Computed values

r2SCAN gives Ru5TaZr4 (P4/mmm) a states at Fermi level with spin-orbit coupling of 0.44 per eV per atom and a cohesive energy with spin-orbit coupling of 6.68 eV/atom.
r2SCAN predicts that CoHfZn (P-62m) has a states at Fermi level with spin-orbit coupling of 0.61 per eV per atom and a cohesive energy with spin-orbit coupling of 4.29 eV/atom.
r2SCAN+rVV10 predicts that Ca3Te2 (R-3m) has a states at Fermi level with spin-orbit coupling of 0.25 per eV per atom.
r2SCAN predicts that Hf2NiSb (P21/m) has a states at Fermi level with spin-orbit coupling of 0.68 per eV per atom.
r2SCAN gives IrRh2Te6 (C2/m) a states at Fermi level with spin-orbit coupling of 0.17 per eV per atom.
r2SCAN predicts that BPt2 (Pnma) has a states at Fermi level with spin-orbit coupling of 0.32 per eV per atom and a cohesive energy with spin-orbit coupling of 5.67 eV/atom.
r2SCAN predicts that AuMg2Pd (P4/mmm) has a states at Fermi level with spin-orbit coupling of 0.30 per eV per atom.
r2SCAN+rVV10 gives Ag3Se2Te (C2/m) a states at Fermi level with spin-orbit coupling of 0.31 per eV per atom.
r2SCAN gives CaPdSn3 (I4mm) a states at Fermi level with spin-orbit coupling of 0.29 per eV per atom.
r2SCAN predicts that Co2InIr2Ti2Zn (P-4m2) has a states at Fermi level with spin-orbit coupling of 0.32 per eV per atom.
r2SCAN predicts that IrPt2Zn8 (Immm) has a states at Fermi level with spin-orbit coupling of 0.31 per eV per atom and a cohesive energy with spin-orbit coupling of 2.96 eV/atom.
r2SCAN predicts that TaRuZn (Cmcm) has a states at Fermi level with spin-orbit coupling of 0.36 per eV per atom and a cohesive energy with spin-orbit coupling of 5.32 eV/atom.